Calculated properties

r2SCAN+rVV10 predicts that Ga3SeTe2 (Cmcm) has a mass density of 5.30 g/cc and an energy above the convex hull of competing phases of 9 meV/atom.

PBEsol gives N4ReTi2 (P4/nmm) a shear modulus G of 142 GPa and an E of 361 GPa.